DFT results

When an In atom (with a share of the trapped electrons; neighbours O at 2.15, 2.20, 2.35 and 2.37 Å; nearest metal Zn at 2.88 Å; 1.84 Å from the defect) at an O vacancy (charge 0; the missing O was bonded to 2 In and 1 Zn; nearest metals Zn at 1.7 Å, In at 1.8 Å, In at 2.2 Å, Zn at 2.7 Å and Zn at 3.1 Å) in amorphous InGaZnO4 is calculated with HSE06 ΔSCF on r2SCAN geometries (remark: not checked against measurements; a learned potential made the glass), the In 3d core-level shift (CLS) from the mean In binding energy in the pristine film is -0.29 eV.